First-principles data

gaseous Mg(SiH3)2⁻, doublet, anion of: bis(silyl)magnesium
functional: ωB97X-D3(BJ)
Mg-Si distance (center to ligand): 2.650 Å
Si-Mg-Si angle: 116 degrees